Relaxed structures from a DFT study of Pt on W's site at the 1/2⟨111⟩ edge dislocation in W (Im-3m)

They can include metastable forms and reference structures, such as a clean host or a free molecule. Learned potentials proposed many of the starting structures, and made any amorphous part.

The defect in the dipole's cell (PtW608), relaxed in PBEsol with the first 428 atoms held:
609
Lattice="39.8148 0 0 0.4843 31.2347 -2.5757 0 0 7.7272" pbc="T T T"
W 19.298 15.622 -1.289
W 0.711 15.689 -1.291
W 3.355 15.82 -1.294
W 16.659 15.759 -1.286
W 6.01 15.929 -1.294
W 14.012 15.882 -1.284
W 8.679 15.984 -1.291
W 11.351 15.967 -1.287
W 3.272 20.339 -1.292
W 16.762 20.297 -1.286
W 5.967 20.417 -1.292
W 11.377 20.444 -1.288
W 14.076 20.389 -1.286
W 8.672 20.455 -1.29
W 3.152 24.807 -1.289
W 16.925 24.777 -1.291
W 5.909 24.88 -1.291
W 8.663 24.918 -1.29
W 11.415 24.911 -1.289
W 14.168 24.861 -1.289
W 19.92 29.047 -1.291
W 40.011 29.091 -1.287
W 3.028 29.21 -1.289
W 17.08 29.177 -1.29
W 5.849 29.31 -1.29
W 14.257 29.289 -1.29
W 8.653 29.368 -1.291
W 11.45 29.361 -1.29
W 5.374 9.097 -0.057
W 7.901 9.272 -0.063
W 0.574 0.068 -0.001
W 17.627 0.074 -0.002
W 3.426 0.197 -0.001
W 14.772 0.211 -0.003
W 6.273 0.311 -0.003
W 11.928 0.324 0
W 9.102 0.365 -0.002
W 26.237 4.12 -0.001
W 29.012 4.095 0
W 31.789 4.123 0.001
W 23.455 4.192 0
W 34.573 4.195 0
W 20.657 4.295 0.002
W 37.372 4.295 -0.003
W 0.37 4.408 -0.006
W 17.84 4.415 0.005
W 3.21 4.536 -0.01
W 14.991 4.553 0.006
W 6.105 4.687 -0.01
W 12.079 4.715 -0.001
W 9.093 4.819 0
W 23.569 8.638 -0.002
W 26.292 8.576 -0.002
W 29.019 8.553 -0.001
W 31.748 8.574 0.001
W 34.474 8.634 0.002
W 20.855 8.729 0.001
W 37.193 8.722 -0.002
W 18.154 8.838 0.008
W 39.901 8.827 -0.008
W 2.76 8.949 -0.023
W 15.489 8.968 0.026
W 10.375 9.293 0.041
W 37.052 13.234 0.002
W 21.007 13.252 -0.003
W 18.364 13.384 -0.001
W 39.701 13.363 0
W 2.523 13.502 -0.004
W 15.731 13.528 0.002
W 5.157 13.643 -0.005
W 7.801 13.742 -0.004
W 13.098 13.666 0.002
W 10.452 13.753 0
W 18.472 17.949 0.001
W 2.43 18.047 -0.005
W 5.097 18.148 -0.005
W 15.82 18.071 0.002
W 7.779 18.21 -0.003
W 10.468 18.217 0
W 13.151 18.166 0.002
W 18.644 22.481 -0.005
W 2.308 22.552 -0.002
W 5.031 22.632 -0.004
W 15.933 22.578 -0.001
W 7.758 22.681 -0.003
W 10.486 22.687 -0.001
W 13.212 22.651 0
W 18.875 26.91 -0.005
W 2.158 26.983 0
W 16.072 27.02 -0.002
W 4.952 27.076 -0.002
W 7.733 27.134 -0.003
W 10.508 27.145 -0.002
W 13.285 27.104 -0.001
W 21.919 31.124 0
W 36.119 31.087 -0.002
W 38.972 31.217 -0.001
W 12.895 9.13 0.063
W 7.845 6.914 1.249
W 25.276 1.925 1.288
W 28.078 1.872 1.288
W 30.875 1.887 1.288
W 22.458 2.027 1.288
W 33.685 1.962 1.288
W 36.509 2.071 1.286
W 19.623 2.152 1.289
W 39.346 2.193 1.285
W 2.385 2.325 1.284
W 16.77 2.29 1.288
W 13.895 2.44 1.286
W 5.261 2.468 1.286
W 8.141 2.579 1.282
W 11.014 2.568 1.288
W 28.098 6.325 1.287
W 30.85 6.332 1.288
W 22.591 6.436 1.289
W 25.346 6.362 1.287
W 33.605 6.383 1.288
W 19.829 6.534 1.292
W 36.365 6.465 1.286
W 17.058 6.646 1.3
W 39.13 6.564 1.281
W 2.091 6.674 1.271
W 4.908 6.789 1.259
W 14.248 6.765 1.31
W 11.331 6.902 1.325
W 25.418 10.831 1.284
W 28.12 10.79 1.286
W 30.826 10.796 1.288
W 33.528 10.847 1.29
W 22.728 10.913 1.284
W 36.219 10.936 1.29
W 20.054 11.022 1.287
W 38.894 11.047 1.287
W 17.401 11.149 1.293
W 1.731 11.175 1.279
W 4.355 11.326 1.27
W 14.775 11.3 1.302
W 6.958 11.479 1.267
W 9.565 11.543 1.288
W 12.173 11.461 1.306
W 20.178 15.576 1.285
W 1.592 15.734 1.284
W 17.539 15.714 1.289
W 14.896 15.844 1.292
W 4.239 15.86 1.281
W 12.24 15.945 1.29
W 6.899 15.955 1.283
W 9.57 15.986 1.287
W 1.483 20.271 1.284
W 17.653 20.261 1.288
W 4.169 20.369 1.283
W 6.868 20.435 1.285
W 12.278 20.431 1.289
W 14.973 20.361 1.29
W 9.574 20.457 1.287
W 1.309 24.746 1.289
W 17.845 24.745 1.283
W 4.072 24.835 1.286
W 15.086 24.836 1.286
W 6.828 24.898 1.285
W 9.58 24.921 1.286
W 12.332 24.899 1.287
W 20.871 29.001 1.285
W 1.141 29.131 1.288
W 18.025 29.135 1.285
W 3.97 29.246 1.286
W 6.786 29.336 1.285
W 12.383 29.343 1.285
W 15.196 29.255 1.286
W 9.586 29.374 1.285
W 3.644 8.994 2.544
W 6.228 9.16 2.504
W 8.746 9.3 2.54
W 18.579 0.028 2.575
W 1.525 0.112 2.575
W 4.377 0.238 2.574
W 15.724 0.166 2.573
W 7.218 0.338 2.571
W 12.874 0.291 2.574
W 10.042 0.362 2.574
W 27.163 4.106 2.575
W 29.937 4.099 2.576
W 32.716 4.143 2.576
W 24.384 4.164 2.575
W 35.505 4.226 2.575
W 21.591 4.258 2.577
W 38.308 4.331 2.572
W 1.313 4.449 2.568
W 18.781 4.373 2.579
W 15.946 4.505 2.583
W 4.167 4.583 2.566
W 7.089 4.737 2.574
W 13.058 4.661 2.581
W 10.076 4.81 2.566
W 24.476 8.614 2.573
W 27.2 8.563 2.574
W 29.928 8.555 2.576
W 32.656 8.59 2.577
W 21.758 8.696 2.575
W 35.381 8.661 2.577
W 19.052 8.8 2.581
W 38.098 8.755 2.572
W 0.982 8.865 2.564
W 16.375 8.921 2.593
W 13.754 9.07 2.625
W 11.222 9.255 2.642
W 21.891 13.211 2.572
W 19.244 13.339 2.574
W 37.936 13.276 2.577
W 0.766 13.408 2.574
W 16.608 13.479 2.577
W 3.401 13.55 2.571
W 13.976 13.623 2.578
W 6.037 13.683 2.571
W 11.336 13.732 2.577
W 8.685 13.758 2.573
W 19.353 17.905 2.576
W 0.66 17.966 2.572
W 16.705 18.033 2.577
W 3.317 18.084 2.57
W 14.043 18.138 2.578
W 5.99 18.174 2.571
W 8.675 18.219 2.573
W 11.364 18.205 2.576
W 16.838 22.548 2.574
W 3.215 22.581 2.572
W 14.12 22.63 2.576
W 5.939 22.653 2.572
W 8.667 22.688 2.573
W 11.395 22.68 2.575
W 19.814 26.871 2.57
W 40.102 26.911 2.577
W 3.09 27.016 2.574
W 17.005 26.986 2.572
W 5.88 27.1 2.573
W 8.658 27.144 2.573
W 11.433 27.137 2.574
W 14.212 27.08 2.574
W 22.871 31.078 2.576
W 37.07 31.13 2.574
W 20.015 31.216 2.575
W 3.022 6.712 3.841
W 5.87 6.835 3.829
W 5.223 11.382 3.842
W 7.826 11.514 3.846
W 26.212 1.9 3.864
W 29.01 1.869 3.864
W 31.81 1.906 3.864
W 23.399 1.989 3.863
W 34.625 1.996 3.863
W 20.57 2.109 3.864
W 37.454 2.111 3.861
W 0.48 2.236 3.86
W 17.724 2.243 3.864
W 3.342 2.372 3.86
W 14.856 2.39 3.862
W 6.223 2.512 3.862
W 11.973 2.532 3.86
W 9.099 2.584 3.859
W 26.263 6.345 3.862
W 29.015 6.322 3.863
W 31.768 6.345 3.864
W 23.51 6.408 3.863
W 34.524 6.407 3.863
W 20.75 6.499 3.866
W 37.286 6.497 3.86
W 0.238 6.599 3.854
W 17.984 6.607 3.872
W 15.193 6.724 3.884
W 8.96 6.919 3.85
W 12.319 6.864 3.899
W 26.318 10.813 3.861
W 29.022 10.786 3.862
W 31.728 10.808 3.864
W 23.624 10.882 3.859
W 34.427 10.874 3.866
W 20.943 10.983 3.861
W 37.113 10.971 3.865
W 18.283 11.105 3.866
W 39.78 11.088 3.86
W 2.609 11.222 3.852
W 15.648 11.246 3.874
W 13.041 11.413 3.883
W 10.437 11.53 3.874
W 39.646 15.643 3.862
W 18.419 15.668 3.863
W 2.473 15.778 3.858
W 15.778 15.802 3.867
W 5.124 15.897 3.857
W 13.127 15.916 3.867
W 7.788 15.974 3.86
W 10.46 15.981 3.864
W 18.542 20.222 3.863
W 2.377 20.306 3.859
W 15.868 20.331 3.865
W 5.068 20.395 3.859
W 7.77 20.447 3.861
W 13.178 20.412 3.865
W 10.476 20.453 3.863
W 18.767 24.71 3.857
W 2.231 24.778 3.863
W 16.005 24.808 3.861
W 4.99 24.859 3.861
W 7.746 24.911 3.861
W 10.498 24.919 3.862
W 13.25 24.882 3.862
W 39.063 29.049 3.864
W 18.971 29.092 3.86
W 2.086 29.171 3.863
W 16.137 29.217 3.861
W 4.91 29.28 3.861
W 13.319 29.319 3.861
W 7.72 29.356 3.861
W 10.518 29.371 3.861
W 16.676 0.12 5.149
W 5.325 0.277 5.149
W 13.822 0.253 5.149
W 8.161 0.356 5.148
W 36.438 4.259 5.149
W 39.246 4.369 5.146
W 2.259 4.491 5.142
W 5.133 4.634 5.141
W 11.078 4.768 5.137
W 25.384 8.593 5.149
W 39.001 8.79 5.146
W 1.873 8.905 5.135
W 4.513 9.043 5.108
W 7.064 9.223 5.073
W 22.777 13.173 5.147
W 20.125 13.295 5.148
W 1.645 13.455 5.149
W 4.278 13.598 5.146
W 6.918 13.717 5.147
W 1.544 18.008 5.147
W 4.206 18.118 5.146
W 6.884 18.195 5.147
W 17.742 22.515 5.148
W 4.122 22.608 5.147
W 6.848 22.669 5.148
W 17.939 26.949 5.147
W 6.806 27.119 5.148
W 9.583 27.148 5.149
W 15.141 27.052 5.149
W 39.438 0.025 5.15
W 2.475 0.155 5.151
W 10.984 0.347 5.151
W 25.311 4.14 5.151
W 28.088 4.098 5.151
W 30.863 4.108 5.152
W 22.524 4.224 5.152
W 33.644 4.167 5.151
W 19.72 4.334 5.154
W 16.896 4.459 5.158
W 14.028 4.606 5.156
W 8.095 4.783 5.159
W 28.11 8.556 5.15
W 30.838 8.562 5.152
W 33.565 8.611 5.153
W 22.663 8.666 5.15
W 36.287 8.69 5.151
W 19.952 8.763 5.154
W 17.263 8.878 5.163
W 14.616 9.017 5.187
W 12.057 9.2 5.225
W 9.556 9.3 5.156
W 38.819 13.319 5.152
W 17.486 13.431 5.151
W 14.854 13.577 5.154
W 12.218 13.703 5.154
W 9.568 13.762 5.15
W 17.589 17.992 5.153
W 14.932 18.106 5.154
W 9.572 18.221 5.15
W 12.259 18.189 5.153
W 1.403 22.52 5.151
W 15.027 22.606 5.151
W 9.577 22.69 5.15
W 12.304 22.668 5.151
W 1.223 26.947 5.152
W 4.022 27.047 5.15
W 12.358 27.123 5.15
W 23.822 31.034 5.152
W 20.968 31.17 5.151
W 38.021 31.173 5.15
W 27.145 1.883 6.44
W 29.943 1.875 6.44
W 32.746 1.932 6.439
W 24.338 1.955 6.439
W 35.567 2.032 6.438
W 21.515 2.067 6.44
W 18.675 2.197 6.44
W 38.399 2.151 6.436
W 1.431 2.28 6.436
W 15.814 2.339 6.439
W 4.301 2.42 6.437
W 12.933 2.49 6.436
W 7.182 2.55 6.436
W 10.057 2.582 6.439
W 27.181 6.332 6.438
W 29.933 6.325 6.439
W 24.428 6.383 6.439
W 32.686 6.362 6.44
W 35.444 6.435 6.438
W 21.671 6.467 6.441
W 38.208 6.53 6.435
W 1.163 6.636 6.426
W 18.907 6.569 6.446
W 3.961 6.749 6.413
W 6.849 6.882 6.393
W 27.219 10.799 6.437
W 29.924 10.788 6.439
W 32.629 10.825 6.441
W 21.835 10.947 6.436
W 24.52 10.855 6.435
W 35.324 10.903 6.442
W 38.005 11.008 6.439
W 0.849 11.131 6.433
W 19.167 11.063 6.44
W 16.523 11.196 6.447
W 3.483 11.273 6.424
W 6.089 11.435 6.417
W 8.694 11.537 6.429
W 16.128 6.685 6.456
W 13.293 6.811 6.466
W 10.273 6.922 6.451
W 13.906 11.357 6.457
W 11.304 11.501 6.455
W 29.916 19.694 -1.286
W 27.311 19.768 -1.318
W 32.52 19.803 -1.258
W 24.709 19.906 -1.313
W 35.124 19.962 -1.268
W 22.084 20.054 -1.299
W 37.753 20.109 -1.281
W 0.594 20.233 -1.289
W 19.433 20.182 -1.291
W 28.219 24.308 -1.34
W 25.277 24.447 -1.322
W 34.625 24.49 -1.258
W 22.459 24.56 -1.31
W 37.431 24.607 -1.272
W 0.388 24.714 -1.284
W 19.686 24.673 -1.297
W 28.533 28.651 -1.293
W 31.396 28.67 -1.282
W 25.653 28.766 -1.288
W 34.277 28.808 -1.287
W 22.773 28.911 -1.291
W 37.157 28.961 -1.286
W 31.718 24.328 -1.236
W 29.083 21.94 -0.068
W 26.581 22.076 -0.089
W 29.023 13.024 -0.002
W 31.712 13.046 0.002
W 23.665 13.141 -0.005
W 26.337 13.058 -0.005
W 34.39 13.123 0.004
W 29.031 17.489 -0.001
W 31.689 17.508 0
W 26.389 17.558 -0.005
W 34.324 17.64 0.007
W 23.751 17.679 -0.008
W 21.116 17.817 -0.003
W 36.957 17.782 0.004
W 39.595 17.921 -0.002
W 23.998 22.239 -0.039
W 36.733 22.335 0.02
W 21.34 22.367 -0.016
W 39.413 22.452 0.005
W 30.453 26.403 0.004
W 27.48 26.487 -0.004
W 33.438 26.591 0.01
W 24.544 26.656 -0.015
W 21.691 26.787 -0.011
W 36.328 26.75 0.01
W 39.162 26.874 0.004
W 27.611 30.896 -0.003
W 30.433 30.877 0.001
W 24.77 30.996 -0.001
W 33.263 30.956 0.003
W 31.555 22.001 0.146
W 34.099 22.19 0.054
W 26.234 24.413 1.239
W 25.471 15.336 1.28
W 28.136 15.265 1.284
W 30.808 15.267 1.289
W 33.476 15.34 1.293
W 22.821 15.448 1.282
W 36.125 15.462 1.292
W 38.767 15.596 1.288
W 28.187 19.739 1.279
W 30.793 19.703 1.286
W 25.576 19.857 1.26
W 33.391 19.85 1.32
W 22.961 20.008 1.272
W 35.999 20.014 1.302
W 20.319 20.14 1.282
W 38.638 20.152 1.292
W 29.31 24.259 1.273
W 32.731 24.386 1.338
W 23.39 24.524 1.262
W 35.573 24.532 1.311
W 20.609 24.636 1.276
W 38.359 24.645 1.298
W 29.486 28.644 1.286
W 26.612 28.721 1.287
W 32.354 28.708 1.292
W 23.729 28.864 1.284
W 35.241 28.863 1.289
W 38.111 29.005 1.29
W 27.399 22.047 2.464
W 24.863 22.192 2.525
W 27.231 13.041 2.572
W 29.919 13.024 2.575
W 24.554 13.109 2.571
W 32.606 13.067 2.579
W 35.28 13.156 2.579
W 27.265 17.52 2.568
W 29.917 17.481 2.575
W 24.627 17.634 2.567
W 32.567 17.553 2.582
W 35.202 17.685 2.583
W 21.995 17.772 2.571
W 37.834 17.831 2.578
Pt 29.917 21.889 2.591
W 34.982 22.244 2.616
W 22.231 22.326 2.555
W 19.546 22.442 2.568
W 37.623 22.377 2.589
W 0.502 22.487 2.578
W 28.476 26.43 2.581
W 31.456 26.452 2.574
W 25.509 26.607 2.56
W 22.638 26.745 2.564
W 34.411 26.651 2.588
W 37.277 26.793 2.584
W 28.553 30.88 2.574
W 31.373 30.895 2.579
W 25.72 30.957 2.574
W 34.211 30.996 2.577
W 32.434 22.092 2.685
W 26.44 19.806 3.827
W 23.835 19.959 3.845
W 27.176 24.358 3.81
W 24.322 24.488 3.834
W 21.53 24.599 3.848
W 26.357 15.305 3.857
W 29.027 15.258 3.861
W 31.699 15.284 3.866
W 23.703 15.408 3.858
W 34.36 15.378 3.871
W 21.059 15.533 3.86
W 37.006 15.505 3.867
W 29.037 19.685 3.867
W 31.643 19.768 3.872
W 34.254 19.908 3.888
W 21.2 20.097 3.855
W 36.875 20.063 3.875
W 39.521 20.194 3.865
W 30.672 24.25 3.875
W 33.682 24.453 3.905
W 36.504 24.571 3.884
W 39.28 24.68 3.871
W 30.441 28.649 3.868
W 27.574 28.679 3.86
W 24.689 28.815 3.862
W 33.317 28.757 3.866
W 36.201 28.913 3.865
W 21.818 28.958 3.86
W 28.268 21.967 5.015
W 28.126 13.028 5.149
W 25.445 13.082 5.146
W 25.506 17.594 5.142
W 22.872 17.725 5.145
W 25.735 22.138 5.084
W 23.118 22.283 5.123
W 20.447 22.405 5.141
W 29.48 26.392 5.147
W 26.485 26.551 5.142
W 23.588 26.702 5.138
W 20.75 26.83 5.144
W 26.666 30.924 5.149
W 30.815 13.033 5.153
W 33.498 13.092 5.155
W 36.166 13.194 5.155
W 28.143 17.486 5.151
W 30.801 17.499 5.153
W 33.442 17.599 5.154
W 36.078 17.734 5.158
W 20.236 17.861 5.15
W 38.713 17.877 5.152
W 30.736 21.947 5.248
W 33.242 22.132 5.228
W 35.848 22.292 5.181
W 38.517 22.416 5.161
W 32.448 26.519 5.158
W 35.375 26.703 5.164
W 38.222 26.835 5.158
W 29.492 30.871 5.151
W 32.316 30.921 5.156
W 35.162 31.039 5.152
W 27.245 15.282 6.435
W 29.918 15.254 6.439
W 32.588 15.309 6.443
W 24.586 15.37 6.433
W 35.243 15.418 6.443
W 21.939 15.489 6.435
W 37.887 15.55 6.441
